Simulation summary

| formula | symmetry | case | theory | result | measured |
|---|---|---|---|---|---|
| Cr3In2O8 | C2/m | - | r2SCAN+U | mean atomic volume 11.2 Å^3/atom | - |
| MnMgSi2O6 | C2/c | - | r2SCAN+U | energy above the convex hull 33 meV/atom; density 3.36 g cm⁻³ | MnMgSi2O6 (kanoite, P21/c): density = 3.66 g/cm³ |
| MgZnS2 | Pmc21 | at 300 K | r2SCAN | median mean free path of heat-carrying phonons 130 nm; median group velocity of heat-carrying phonons 2.7 km s⁻¹; median relaxation time of heat-carrying phonons 46 ps | - |
| Ba7Pt(BO3)6 | R-3 | - | r2SCAN | mean atomic volume 14.7 Å^3/atom | - |
| ZnCu2Ni | P4/mmm | - | r2SCAN | bulk resistivity at room temperature 4.0 μΩ-cm | - |
| C2H5KN3O4PS | P-1 | electrons | r2SCAN+SOC | highest power factor normalised by the relaxation time at 300 K 6.5 ×10¹⁰ W/(m K² s); highest power factor normalised by the relaxation time at 600 K 7.6 ×10¹⁰ W/(m K² s); highest power factor normalised by the relaxation time at 900 K 7.0 ×10¹⁰ W/(m K² s) | - |
| Ru2SrB2 | I4/mmm | - | r2SCAN | temperature coefficient of resistivity at 300 K 0.40 % per K; electrical resistivity at 77 K 7.8 μΩ-cm; 8 nm wire resistivity at 300 K along the best of three axes 59 μΩ-cm; electronic mean free path λ at T = 300 K weighted by contribution to the current 4.9 nm; Drude lifetime τ_D at T = 300 K 14 fs; electronic part of the thermal conductivity at 300 K derived from the electrical resistivity via the W–F law 13 W/m-K | - |
| CdBaAsF | P4/nmm | - | r2SCAN+SOC | undoped a-axis Seebeck coefficient at 600 K -442 μV K⁻¹; undoped a-axis Seebeck coefficient at 900 K -286 μV K⁻¹; undoped c-axis Seebeck coefficient at 600 K -1098 μV K⁻¹; undoped c-axis Seebeck coefficient at 900 K -758 μV K⁻¹ | - |